At the LAK level, Co$_2$CuIn (P3m1, trigonal) (fixed Co$_2$CuAl cell) shows a calculated E$_g$ of 0.00 eV.